First-principles data

With r²SCAN, we obtain for CoIr2 (Immm) a nearest neighbours (Ir–Ir) of 2.61 Å and a nearest neighbours (Co–Ir) of 2.64 Å.

With r²SCAN, we obtain for La$_2$CoGa$_7$ (#115) a nearest neighbours (Ga–Ga) of 2.51 Å, a nearest neighbours (Co–Ga) of 2.53 Å and a nearest neighbours (La–Ga) of 3.30 Å.